According to DD-PBE0 on HSE06 geometries, the Hf_Al-O_N complex in wurtzite AlN in P63mc, no. 186 (charge -1, spin 1/2, about Cs symmetry, nucleus: N with 3 Al at 1.86 to 1.89 Å and 1 Hf at 2.09 Å, 2.09 Å from the atom with the most spin, mean of 2 alike) has an isotropic ¹⁴N hfcc of 0.74 MHz, an axial part b of the ¹⁴N hyperfine interaction (A∥ = a_iso + 2b) of 1.34 MHz, a ¹⁴N NQCC of -0.83 MHz and a spin-up minus spin-down electron count in the atom's Voronoi cell of 0.042 electrons.
At the r2SCAN on HSE06 geometries level, the Mn_Ga-N_i complex in wurtzite GaN in P63mc, no. 186 (charge +1, spin 2, about Cs symmetry, nucleus: N with 1 N at 1.27 Å, 2 Ga at 2.01 Å and 1 Mn at 2.03 Å, part of the defect, 2.03 Å from the atom with the most spin) (remark: a state with opposed spins is lower; not HSE06's ground state; in a test radical the isotropic part was over 25% off the all-electron value) shows an isotropic ¹⁴N hfcc of 5.26 MHz and an axial part b of the ¹⁴N hyperfine interaction (A∥ = a_iso + 2b) of 4.00 MHz.
According to HSE06, vanadium at the boron position in BN in F-43m, no. 216 (charge -1, spin 3/2, about C3v symmetry, nucleus: N with 4 B at 1.53 to 1.57 Å, 4.03 Å from the atom with the most spin, mean of 3 alike) has an isotropic ¹⁴N hfcc of 4.18 MHz, an axial part b of the ¹⁴N hyperfine interaction (A∥ = a_iso + 2b) of 0.17 MHz, a ¹⁴N NQCC of -0.53 MHz, a ηQ of 0.04, a spin-up minus spin-down electron count in the atom's Voronoi cell of 0.009 electrons and a s contribution to the site's PAW-sphere spin magnetisation of 0.004 electrons.